HgAl2Te4 (P-42m): theory against experiment

Lattice constant a
- calculated, HSE06: 5.986 Å
- calculated, r²SCAN: 5.998 Å
- measured: 6 Å

Lattice constant c
- calculated, HSE06: 6.389 Å
- calculated, r²SCAN: 6.392 Å
- measured: 6.05 Å